Within r2SCAN+rVV10 with HSE06 band edges, Li_{Mg} in AgInMg2Se4 (Cm) (site 2a at 0.23 0 0.58) is found to have a number of unpaired electrons in the 0 charge state of 1 and a number of unpaired electrons in the -1 charge state of 0.00. The (101) surface of RhSbO4 (I41md) (ending in O over RhO2, from the bulk band edges) was studied in r2SCAN, where its electron affinity χ equals 6.2 eV. A random alloy of Zr0.5Hf0.5O2 (P21/c) was studied in HSE06, where its computed electronic band gap Eg with SOC included equals 5.35 eV, its computed smallest direct band-gap energy Eg,dir equals 5.41 eV and its computed bandgap bowing coefficient b equals 0.37 eV. Within r2SCAN, the (010) surface of FeUSe3 (Cmcm) (ending in half a plane of Fe over Se, from the bulk band edges) is found to have an electron affinity χ of 5.3 eV.